Computed values

Calculations on an extra Co atom in hydrogenated amorphous silicon carbonitride (SiCN:H) with 39% H (charge +3, mean over cells' lowest sites) with r²SCAN (remark: the glass is a bond-switching model; charge or spin leaves the guest in some cells) yield a Bader charge of Co of 1.09 e and a total magnetic moment of 2 Bohr magnetons.

With PBE0-D3(BJ)//ωB97X-D3(BJ), we obtain for gas-phase negative ion formation via e⁻ + GaHBr₂ → GaBr₂ + H⁻ (remark: not checked against measurements) a thermochemical threshold at 0 K of 2.44 eV.

With RPBE, we obtain for tantalum at a substitutional site (TaRh) in fcc Rh (remark: the same calculation in PBEsol missed its lab check) a defect relaxation volume of 3.6 Å³, a slope of the defect formation energy versus biaxial strain in the (111) plane (tensile positive) of -80 meV/% and a strain derivative of the defect formation energy under uniaxial tension along [100] of -21 meV/%.

Calculations on the reaction CH3* + H* → CH4(g) (recombinative desorption) at the two atoms of one dimer (Si-CH3 and Si-H) on 2×1-reconstructed Si(001) with all other surface sites terminated by Cl (lateral cell size 2.36 nm²) with HSE06-D3(BJ)//r²SCAN+rVV10 with a CCSD(T) cluster correction (remark: r2SCAN+rVV10 missed its lab check on barriers; the reference surface relaxed to a lower form) yield an activation energy E_a of 3.09 eV and an E(TS) − E(adsorbed products) of 1.14 eV.

Calculations on gallium-site tungsten (WGa) in Ga1 In1 O4 Zn1 (R3m) (ordered structure, +3 charge state, defect concentration 1×10²⁰ cm⁻³, electron-phonon scattering neglected) with HSE06 (partly with r²SCAN force constants) + T-matrix and Boltzmann transport (remark: the same calculation in r2SCAN missed its lab check on dopants that give free carriers; the defect's scattering is probably a little low; the real, disordered material conducts heat much less well) yield a mean defect-induced phonon scattering rate at 0.5 THz of 0.046 ns⁻¹, a mean defect-induced phonon scattering rate at 1 THz of 0.79 ns⁻¹, a mean defect-induced phonon scattering rate at 1.5 THz of 5.1 ns⁻¹, a mean defect-induced phonon scattering rate at 2 THz of 29 ns⁻¹, a mean defect-induced phonon scattering rate at 3 THz of 72 ns⁻¹ and a mean defect-induced phonon scattering rate at 4 THz of 91 ns⁻¹.

With optB88-vdW//r²SCAN+rVV10, we obtain for the reaction [C4H10O3P]H* + Mo(NtBu)2(NMe2)2 → [C4H10O3P]Mo(NtBu)2(NMe2)* + HNMe2 (Mo(NtBu)2(NMe2)2 = bis(tert-butylimido)bis(dimethylamido)molybdenum) at a full inhibitor layer of butylphosphonic acid (bound by BuPO3H2 → PC4H10O3* + ½ H2; 5.4 per nm²), less one molecule per cell, on bare (110) face of tungsten (slab cell with a surface area of 1.48 nm²) (remark: not checked against measurements; a product has no bond to the surface, and might desorb; other bonds change too; the reference layer relaxed to a lower form) a reaction energy between isolated reactants and isolated products of 0.05 eV.

Calculations on one Ar atom in amorphous Si4O5N2 (at one cell's bottleneck, in a ring of 7 Si, 3 N and 4 O atoms, centred 2.15 Å from the nearest atom of the undisturbed glass, closest contact Ar to O 2.57 Å) with r²SCAN on r²SCAN+rVV10 geometries (remark: not checked against measurements; a learned potential made the glass) yield an E_a for permeation (highest transition state on the easiest route through the glass vs. the free gas) of 1.60 eV and an energy barrier for diffusion along the easiest path through the glass (highest point minus lowest-energy site) of 1.45 eV.

With r²SCAN, we obtain for an undercoordinated Si site (one dangling bond, three bonds to C) occupied by N instead of Si near the interface of SiO₂ on {0001}-oriented 4H-SiC (0.8 Å inside 4H-SiC from interface 1, SiO₂/4H-SiC on the (0001) Si face) (remark: one site in one model; one charge is only metastable; the same calculation in HSE06 missed its lab check) a +2/+1 trap level above the valence band edge of 4H-SiC of -0.35 eV, a 0/-1 trap level above the valence band edge of 4H-SiC of 2.64 eV and a -1/-2 trap level above the valence band edge of 4H-SiC of 2.95 eV.